DFT results

At the r2SCAN+rVV10 level, the W (110)/rock salt-type TiC (001) interface shows a work of separation of 4.04 J/m², a work of adhesion (at most twice the metal's surface energy) of 4.04 J/m², a contact angle of 88.1 degrees and a spacing of 1.52 Å. According to r2SCAN+rVV10, a film of hexagonal Zr (0001) on hexagonal Ru (0001), coincidence cell 2 has a work of separation of 5.09 J/m², a shortest distance across of 2.47 Å and a contact potential of -0.758 eV. According to r²SCAN, Mo2Ga2C (space group P63/mmc, No. 194) has a volume of 14.4 Å³/atom. At the r2SCAN+rVV10 with HSE06 band edges level, cubic Na2S (111) grown on loellingite FeAs2 (010) shows a valence offset (film less substrate) of 0.180 eV and a conduction offset (film less substrate) of 2.44 eV. At the r2SCAN+rVV10 with HSE06 band edges level, P4/nmm TmOI(001) on C2/c Ta2O5(110) (remark: 4f levels left out) shows a valence offset (film less substrate) of 0.278 eV and a conduction offset (film less substrate) of -0.395 eV. According to r2SCAN+rVV10 with HSE06 band edges, single-layer WSSe (S side down) in contact with Sn (100) (remark: this method failed a lab check: a barrier's change between two contacts, against spectra) has an electron barrier of 0.435 eV and a hole barrier of 1.49 eV. According to r2SCAN+rVV10, a film of rhombohedral SnSb2Te4 (0001) on trigonal Ag2BaS2 (0001) has a work of separation of 0.534 J/m², a shortest distance across of 2.84 Å and an interface dipole of -0.448 eV. At the r2SCAN+rVV10 with HSE06 band edges level, a bilayer with ZrS2 on top of GaSe (remark: this method failed a lab check: barrier for holes) shows a hole barrier from the lower sheet into the upper of 0.622 eV. According to r2SCAN+rVV10 with HSE06 band edges, C54 RuAl2 (111) grown on hexagonal BN (0001), coincidence cell 2 has a valence offset (film less substrate) of 3.38 eV and a conduction offset (film less substrate) of -1.54 eV. At the r2SCAN+rVV10 with HSE06 band edges level, single-layer SnSe2 in contact with Zn (10-10) (remark: this method failed a lab check: a barrier's change between two contacts, against spectra) shows an electron barrier of 0.0706 eV and a hole barrier of 1.36 eV. At the r²SCAN level, a Cd/InAlAs2 (001) Schottky contact shows an interface energy of 0.557 J/m². At the HSE06 level, RaCu2O2 (space group I41/amd, No. 141) shows a calculated least direct gap of 2.60 eV and a calculated band gap with spin-orbit coupling of 2.57 eV. According to r2SCAN+rVV10 with HSE06 band edges, a bilayer with GeSe on top of HfNI (remark: this method failed a lab check: barrier for holes) has a hole barrier from the lower sheet into the upper of -0.271 eV. At the r2SCAN+rVV10 with HSE06 band edges level, the Au (001)/HfO2 (110) (polar orthorhombic hafnia type) interface shows an electron barrier of 3.31 eV. Experiment gives Au on HfO2 a Schottky barrier for electrons of 3.7 eV (ALD film on (100) Si, internal photoemission). According to r2SCAN+rVV10, a film of cubic ScPd3 (100) on cubic PbSe (100) (remark: this method failed a lab check: work of separation) has a work of separation of 1.64 J/m². At the r2SCAN+rVV10 level, a film of face-centered cubic Pd (111) on cubic BeSe (111)A (remark: this method failed a lab check: work of separation) shows a work of separation of 1.53 J/m². According to r2SCAN+rVV10, Pm-3m SrTl(111) on Fm-3m Cu(111), fit 3 has a work of separation of 1.97 J/m², a shortest distance across of 2.60 Å and a contact potential of -1.47 eV. According to r2SCAN+rVV10 with HSE06 band edges, rhombohedral BaSiF6 (10-10) grown on monoclinic TaON (100) has a valence offset (film less substrate) of -3.49 eV and a conduction offset (film less substrate) of 3.75 eV. At the r2SCAN+rVV10 with HSE06 band edges level, a bilayer with BN on top of antimonene (remark: this method failed a lab check: barrier for holes) shows a hole barrier from the lower sheet into the upper of 1.91 eV. At the r2SCAN+rVV10 level, P-4m2 Ga2AsP(112) [zincblende (110)] on Fm-3m K2Se(110) shows a work of separation of 0.624 J/m², a shortest distance across of 2.48 Å and an interface dipole of 2.45 eV. At the r2SCAN+rVV10 with HSE06 band edges level, orthorhombic Ag3PSe4 (010) grown on hexagonal Li3As (10-10) shows a valence offset (film less substrate) of -1.02 eV and a conduction offset (film less substrate) of -0.776 eV. According to r2SCAN+rVV10, a film of cubic Laves phase YRh2 (111) on layered hexagonal MgMoN2 (0001) has a shortest distance across of 2.21 Å and an interface dipole of -0.628 eV. According to r²SCAN, triclinic ZnMoO4 has a net magnetic moment of 0.00 μB/atom. At the evGW0 from r2SCAN level, CsY2F7 (space group Cmmm, No. 65) shows a least direct gap by evGW0 of 11.46 eV. According to r2SCAN+rVV10, CdI2 on PtTe2 has a binding energy of 11.6 meV/Å², a spacing of 3.82 Å and an interface dipole of -0.114 eV. According to r2SCAN+rVV10, P6/mmm HfB2(11-20) on Cmc21 Bi2GeO5(100) (remark: this method failed a lab check: work of separation) has a work of separation of 3.17 J/m². According to r2SCAN+rVV10 with HSE06 band edges, cubic Ca3SnO (100) grown on P-AuBr (001) has a valence offset (film less substrate) of 0.833 eV and a conduction offset (film less substrate) of -1.43 eV. At the r2SCAN+rVV10 level, a film of hexagonal WC (10-11) on NaCl-type InTe (111) shows a work of separation of 2.04 J/m², a shortest distance across of 2.77 Å and a contact potential of 0.192 eV. According to r2SCAN+rVV10, single-layer WSe2 in contact with Mo (100) has a unrelaxed work of separation of 1.50 J/m², a spacing of 2.41 Å, a work function of the contact of 3.92 eV and a change of vacuum level on adding the sheet of 0.185 eV. At the r²SCAN level, amorphous Al0.5Si0.5O0.7N0.7 on GaN (remark: a learned potential made the glass) shows an insulator density of 2.60 g/cm³ and an insulator's optical permittivity of 3.02. According to r2SCAN+rVV10 with HSE06 band edges, I-42d CuAlTe2(110) on Pnma LaLuO3(001) has a valence offset (film less substrate) of 2.41 eV and a conduction offset (film less substrate) of -2.04 eV. According to r2SCAN+rVV10, a film of rhombohedral KLaO2 (0001) on cubic ZrO2 (111) has a work of separation of 0.301 J/m², a shortest distance across of 3.09 Å and an interface dipole of -1.63 eV.